formula, space group, case, theory, remark, ΔEf [eV/atom], experiment
monoclinic ordered Li2CdSi0.5Ge0.5O4, "C2, monoclinic", -, DFT (PBE), -, -1.97, -
LaLuO2Cl2, Imma, -, SevenNet-l3i5 (machine-learned potential), -, -3.12, -
rhombohedral CoAgSi4, "R-3m, rhombohedral", -, DFT (PBEsol), -, -0.07, -
ThCr2Si2-type BaZn2As2, -, -, AM05, -, -0.66, -
Zr3Ti2VC6, C2/m, -, DFT (PBE), -, -0.78, -
orthorhombic InSn4, "Ccce, orthorhombic", -, DFT (PBE), -, 0.10, -
orthorhombic ScSbGa2YN5, "Imm2, orthorhombic", -, DFT (PBE), doubtful: it includes the strain energy of another functional's geometry, -0.47, -
Mo4S6TeSe, -, sheet, RPBE, doubtful: it includes the strain energy of another functional's geometry, -0.70, -
cubic ordered Mg0.25Cd0.75O, "Pm-3m, cubic", -, r2SCAN+D4, doubtful: it includes the strain energy of another functional's geometry, -1.65, -
monoclinic TaMoSe4, "Cm, monoclinic", -, PBE+D3(BJ), -, -0.74, -
tetragonal LaPd2Ge2, "I4/mmm, tetragonal", -, PBEsol+SOC, doubtful: it includes the strain energy of another functional's geometry, -0.88, -
CuPt-ordered Ga0.5Al0.5As, -, -, DFT (PBEsol), doubtful: it includes the strain energy of another functional's geometry, -0.36, -
orthorhombic Hf3N2O3, "Cmcm, orthorhombic", -, MACE-MPA-0+D3(BJ) (machine-learned potential), -, -2.93, -
orthorhombic Zr2TiC3, "Immm, orthorhombic", -, PET-OMat-S (machine-learned potential), -, -0.84, -
orthorhombic NbVAsP, "Imm2, orthorhombic", -, SevenNet-0 (machine-learned potential), -, -0.65, -
monoclinic Sc2AlN3, "C2/m, monoclinic", -, r2SCAN meta-GGA, -, -1.87, -
rhombohedral YAlO3, "R-3c, rhombohedral", -, r2SCAN meta-GGA, -, -3.62, "YAlO3 (perovskite, Pnma): formation enthalpy = -1813.4 kJ/mol (298 K)"
monoclinic ordered W0.5Mo0.5Si2, "C2/m, monoclinic", -, optB88-vdW, doubtful: it includes the strain energy of another functional's geometry, -0.23, -
rock-salt MgSe, -, -, PW91, doubtful: it includes the strain energy of another functional's geometry, -1.33, "formation enthalpy = -272 kJ/mol (NaCl type (B1), 298 K)"
1T-HfS2, P-3m1, "sheet, 1 layer", optB88-vdW, doubtful: it includes the strain energy of another functional's geometry, -1.79, -
rhombohedral ordered Na0.5Li0.5NbO3, "R3, rhombohedral", -, DFT (PBE), -, -2.57, -
orthorhombic CuSn4, "Ccce, orthorhombic", -, DFT (PBE), -, 0.02, -
rock-salt TaC, -, -, DFT (PBE), -, -0.65, formation enthalpy = -34 kcal/mol (298 K)
trigonal Ta2TiC3, "P-3m1, trigonal", -, PET-MAD-S 1.6 (machine-learned potential), -, -0.87, -